Simulation summary

hybrid DFT (HSE06) predicts that Ti3Pt (space group Cmcm) (remark: doubtful: it relaxed to a cell whose proportions differ from the given one's by over 8%) has a B0 of 148 GPa.

EAM (force field) gives TaMoFe4 (space group P-3m1) a B0 of 216 GPa.

SevenNet-0 (machine-learned potential) gives NiPtF6 (space group R-3) a B0 of 42 GPa.

DFT (PBEsol) predicts that Zr2Pd2Sn (space group P4/mbm) has a B0 of 147 GPa.